Formula	Space group	Functional	Remark	Result
CaFe2O4-type Rh2NaO4	-	DFT-r2SCAN	-	elongation of the equilibrium crystal habit 1.42; particle flatness (Wulff model) 1.02; largest {hkl} Wulff area fraction 28 %; mean specific surface energy of the Wulff polyhedron 1.341 J m-2; formation energy ΔE_f for a 5 nm crystallite -1.091 eV per atom; sphericity of the Wulff shape 0.90
orthorhombic inverse perovskite Ca3SiO	Pnma	r2SCAN+rVV10	-	elongation of the equilibrium crystal habit 1.02; particle flatness (Wulff model) 1; largest {hkl} Wulff area fraction 63 %; mean specific surface energy of the Wulff polyhedron 0.98 J m-2; formation energy ΔE_f for a 5 nm crystallite -1.508 eV per atom; sphericity of the Wulff shape 0.907
Y4ThN5	I4/m	DFT-r2SCAN	-	elongation of the equilibrium crystal habit 1; particle flatness (Wulff model) 1; mean specific surface energy of the Wulff polyhedron 1.128 J m-2; formation energy ΔE_f for a 5 nm crystallite -1.758 eV per atom; sphericity of the Wulff shape 0.81
ZrGeO4	I41/a	DFT-r2SCAN	-	elongation of the equilibrium crystal habit 1; particle flatness (Wulff model) 1.33; largest {hkl} Wulff area fraction 35 %; mean specific surface energy of the Wulff polyhedron 1.41 J m-2; formation energy ΔE_f for a 5 nm crystallite -2.684 eV per atom; sphericity of the Wulff shape 0.95
Co5Ti6	Cmmm	DFT-r2SCAN	-	elongation of the equilibrium crystal habit 1.01; particle flatness (Wulff model) 1.04; largest {hkl} Wulff area fraction 36 %; mean specific surface energy of the Wulff polyhedron 2.17 J m-2; formation energy ΔE_f for a 5 nm crystallite -0.029 eV per atom; sphericity of the Wulff shape 0.95
K2HfO3	P63/mcm	DFT-r2SCAN	-	elongation of the equilibrium crystal habit 1.27; particle flatness (Wulff model) 1; largest {hkl} Wulff area fraction 50 %; mean specific surface energy of the Wulff polyhedron 0.62 J m-2; formation energy ΔE_f for a 5 nm crystallite -2.647 eV per atom; sphericity of the Wulff shape 0.93
Pt2LaSrP2	P63/mmc	DFT-r2SCAN	-	elongation of the equilibrium crystal habit 1; particle flatness (Wulff model) 1.08; mean specific surface energy of the Wulff polyhedron 0.97 J m-2; formation energy ΔE_f for a 5 nm crystallite -1.239 eV per atom; sphericity of the Wulff shape 0.92
Ba6Sb3O2	I4/mmm	r2SCAN+rVV10	-	elongation of the equilibrium crystal habit 1; particle flatness (Wulff model) 1.52; largest {hkl} Wulff area fraction 40 %; mean specific surface energy of the Wulff polyhedron 0.48 J m-2; formation energy ΔE_f for a 5 nm crystallite -1.698 eV per atom; sphericity of the Wulff shape 0.88
InSiS3	P-31m	r2SCAN+rVV10	-	elongation of the equilibrium crystal habit 1; particle flatness (Wulff model) 4.03; largest {hkl} Wulff area fraction 62 %; mean specific surface energy of the Wulff polyhedron 0.30 J m-2; formation energy ΔE_f for a 5 nm crystallite -0.666 eV per atom; sphericity of the Wulff shape 0.692
Ta6S	P-1	DFT-r2SCAN	-	elongation of the equilibrium crystal habit 1.08; particle flatness (Wulff model) 1.12; largest {hkl} Wulff area fraction 20.5 %; mean specific surface energy of the Wulff polyhedron 2.26 J m-2; formation energy ΔE_f for a 5 nm crystallite -0.008 eV per atom; sphericity of the Wulff shape 0.94
Sc5N4	R-3m	DFT-r2SCAN	-	elongation of the equilibrium crystal habit 1; particle flatness (Wulff model) 1.05; mean specific surface energy of the Wulff polyhedron 1.37 J m-2; formation energy ΔE_f for a 5 nm crystallite -1.782 eV per atom
Sn2Ti5C3	R-3m	DFT-r2SCAN	-	elongation of the equilibrium crystal habit 1.22; particle flatness (Wulff model) 1; largest {hkl} Wulff area fraction 42 %; mean specific surface energy of the Wulff polyhedron 1.826 J m-2; formation energy ΔE_f for a 5 nm crystallite -0.647 eV per atom; sphericity of the Wulff shape 0.91
YRh2Ge2	I4/mmm	DFT-r2SCAN	-	elongation of the equilibrium crystal habit 1; particle flatness (Wulff model) 1.4; largest {hkl} Wulff area fraction 40.9 %; mean specific surface energy of the Wulff polyhedron 1.44 J m-2; formation energy ΔE_f for a 5 nm crystallite -0.757 eV per atom; sphericity of the Wulff shape 0.93
O-phase AlNbTi2	-	DFT-r2SCAN	-	elongation of the equilibrium crystal habit 1.05; particle flatness (Wulff model) 1.02; largest {hkl} Wulff area fraction 35 %; mean specific surface energy of the Wulff polyhedron 2.186 J m-2; formation energy ΔE_f for a 5 nm crystallite -0.013 eV per atom; sphericity of the Wulff shape 0.95
IrSnO4	Cmmm	DFT-r2SCAN	-	elongation of the equilibrium crystal habit 1.03; particle flatness (Wulff model) 1.42; largest {hkl} Wulff area fraction 31 %; mean specific surface energy of the Wulff polyhedron 1.631 J m-2; formation energy ΔE_f for a 5 nm crystallite -1.163 eV per atom; sphericity of the Wulff shape 0.92
alpha-PbO2-type germania	-	DFT-r2SCAN	-	elongation of the equilibrium crystal habit 1.02; particle flatness (Wulff model) 1.163; largest {hkl} Wulff area fraction 31 %; mean specific surface energy of the Wulff polyhedron 1.41 J m-2; formation energy ΔE_f for a 5 nm crystallite -1.680 eV per atom; sphericity of the Wulff shape 0.95
cadmium diarsenide	I4122	r2SCAN+rVV10	-	elongation of the equilibrium crystal habit 1.149; particle flatness (Wulff model) 1; mean specific surface energy of the Wulff polyhedron 0.67 J m-2; formation energy ΔE_f for a 5 nm crystallite 0.000 eV per atom; sphericity of the Wulff shape 0.95
MoTaTe4	Pmn21	DFT-r2SCAN	-	elongation of the equilibrium crystal habit 1.03; particle flatness (Wulff model) 5.402; largest {hkl} Wulff area fraction 71 %; mean specific surface energy of the Wulff polyhedron 0.18 J m-2; formation energy ΔE_f for a 5 nm crystallite -0.293 eV per atom
CoFe6Ge	R-3m	DFT-r2SCAN	-	elongation of the equilibrium crystal habit 1; particle flatness (Wulff model) 1.07; mean specific surface energy of the Wulff polyhedron 2.22 J m-2; formation energy ΔE_f for a 5 nm crystallite 0.119 eV per atom; sphericity of the Wulff shape 0.97
Al6Fe5Mn	Cmmm	DFT-r2SCAN	-	elongation of the equilibrium crystal habit 1.093; particle flatness (Wulff model) 1.01; mean specific surface energy of the Wulff polyhedron 1.72 J m-2; formation energy ΔE_f for a 5 nm crystallite -0.082 eV per atom; sphericity of the Wulff shape 0.90
Nb2Ba4O9	P63/m	DFT-r2SCAN	with most of the surface rearranged	elongation of the equilibrium crystal habit 1; particle flatness (Wulff model) 1.38; largest {hkl} Wulff area fraction 62 %; mean specific surface energy of the Wulff polyhedron 0.744 J m-2; formation energy ΔE_f for a 5 nm crystallite -3.039 eV per atom; sphericity of the Wulff shape 0.93
α-VSr2O4	I4/mmm	DFT-r2SCAN	-	elongation of the equilibrium crystal habit 1; particle flatness (Wulff model) 1.272; mean specific surface energy of the Wulff polyhedron 0.94 J m-2; formation energy ΔE_f for a 5 nm crystallite -2.942 eV per atom; sphericity of the Wulff shape 0.91
Bi2SeO10Te2	C2/c	DFT-r2SCAN	-	elongation of the equilibrium crystal habit 1.573; particle flatness (Wulff model) 1.19; largest {hkl} Wulff area fraction 36 %; mean specific surface energy of the Wulff polyhedron 0.35 J m-2; formation energy ΔE_f for a 5 nm crystallite -1.071 eV per atom; sphericity of the Wulff shape 0.88
LaMg3Ir	P21/m	r2SCAN+rVV10	-	elongation of the equilibrium crystal habit 1.08; particle flatness (Wulff model) 1.15; largest {hkl} Wulff area fraction 23 %; mean specific surface energy of the Wulff polyhedron 0.942 J m-2; formation energy ΔE_f for a 5 nm crystallite -0.169 eV per atom; sphericity of the Wulff shape 0.94
Ti5ON4	Immm	DFT-r2SCAN	-	elongation of the equilibrium crystal habit 1.02; particle flatness (Wulff model) 1.02; mean specific surface energy of the Wulff polyhedron 1.42 J m-2; formation energy ΔE_f for a 5 nm crystallite -1.958 eV per atom; sphericity of the Wulff shape 0.83
A-site-ordered perovskite Mn4Cu3YO12	Im-3	DFT-r2SCAN	-	elongation of the equilibrium crystal habit 1; particle flatness (Wulff model) 1; mean specific surface energy of the Wulff polyhedron 1.521 J m-2; formation energy ΔE_f for a 5 nm crystallite -1.811 eV per atom; sphericity of the Wulff shape 0.97
InGa3N4	P-43m	DFT-r2SCAN	-	elongation of the equilibrium crystal habit 1; particle flatness (Wulff model) 1; largest {hkl} Wulff area fraction 100 %; mean specific surface energy of the Wulff polyhedron 1.79 J m-2; formation energy ΔE_f for a 5 nm crystallite -0.277 eV per atom; sphericity of the Wulff shape 0.905
Zr6ON5	C2/m	DFT-r2SCAN	-	elongation of the equilibrium crystal habit 1; particle flatness (Wulff model) 1.011; mean specific surface energy of the Wulff polyhedron 1.57 J m-2; formation energy ΔE_f for a 5 nm crystallite -1.888 eV per atom; sphericity of the Wulff shape 0.84
ZnCdTe2	I-42d	r2SCAN+rVV10	-	elongation of the equilibrium crystal habit 1.01; particle flatness (Wulff model) 1; largest {hkl} Wulff area fraction 65 %; mean specific surface energy of the Wulff polyhedron 0.40 J m-2; formation energy ΔE_f for a 5 nm crystallite -0.418 eV per atom; sphericity of the Wulff shape 0.91
WRu7	P-6m2	DFT-r2SCAN	-	elongation of the equilibrium crystal habit 1; particle flatness (Wulff model) 1.03; largest {hkl} Wulff area fraction 34 %; mean specific surface energy of the Wulff polyhedron 3.09 J m-2; formation energy ΔE_f for a 5 nm crystallite 0.295 eV per atom; sphericity of the Wulff shape 0.95
IrFeTi2Sb2	R3m	DFT-r2SCAN	-	elongation of the equilibrium crystal habit 1; particle flatness (Wulff model) 1.05; largest {hkl} Wulff area fraction 17.6 %; mean specific surface energy of the Wulff polyhedron 1.64 J m-2; formation energy ΔE_f for a 5 nm crystallite -0.386 eV per atom; sphericity of the Wulff shape 0.96
In2Pd4Mg3	P-3m1	r2SCAN+rVV10	-	elongation of the equilibrium crystal habit 1; particle flatness (Wulff model) 1.13; largest {hkl} Wulff area fraction 32 %; mean specific surface energy of the Wulff polyhedron 1.292 J m-2; formation energy ΔE_f for a 5 nm crystallite -0.452 eV per atom; sphericity of the Wulff shape 0.94